LDA run on orthorhombic SnGeSi2O8 (space group Pmmm) (remark: doubtful: it includes the strain energy of another functional's geometry) finished: enthalpy of mixing ΔH_mix from the Pmmm end members GeSiO4 and SnSiO4 = 12.44 meV atom⁻¹